- ZnTiF6 [R-3]: DFT-HSE06 calculated minimum direct band gap 6.431 eV
- RaSrBiSbO₆ [No. 216]: DFT-r2SCAN calculated minimum direct band gap 3.361 eV
- Be₃ZnS₃Te [No. 6]: DFT-HSE06 calculated minimum direct band gap 2.539 eV, median ħω of optical transitions 7.459 eV
- PbCd₄Se₅ [No. 160], at the lattice parameters of PbCd₄S₅: DFT-HSE06 calculated minimum direct band gap 1.972 eV
- Rb₅AgAs₂ [No. 166]: PBEsol+D3(BJ) calculated minimum direct band gap 1.165 eV
- Ge₅STe₄ [No. 166]: MS2 (remark: doubtful: the gap is so narrow that the bands may be crossed or inverted) calculated minimum direct band gap 0.090 eV
- InGa₅P₃As₃ [No. 25]: DFT-r2SCAN calculated minimum direct band gap 1.275 eV
- Ag₂CdSnS₄ [No. 40], at the lattice parameters of Ag₂ZnSnS₄: evGW0@r2SCAN calculated minimum direct band gap 0.976 eV